Calculated properties

r2SCAN meta-GGA run on RuRh2Ga3 (P-3m1), (10-10) surface, 3.7 Å film finished: mean NN distance = 2.508 Å, height difference between the highest and lowest nuclei in the film = 2.591 Å, minimum distance between any two atoms = 2.476 Å
r2SCAN+rVV10 run on CoCu8 (I4/mmm), (001) surface, 7.1 Å film (remark: doubtful: it includes the strain energy of another functional's geometry) finished: surface energy γ = 2.10 J/m^2
HSE06 hybrid DFT run on magnesium tin arsenide MgSn2As2, (11-20) film, about 8 Å thick (on the ordered crystal's own axes), with Ge for the outermost Sn finished: electron affinity = 4.56 eV
r2SCAN+D3(BJ)-ATM run on rhombohedral BaSb2B2O7 (R32, rhombohedral), Al_B, 1 in 6 (remark: doubtful: the cell isn't fully relaxed) finished: substitutional energy = -1.59 eV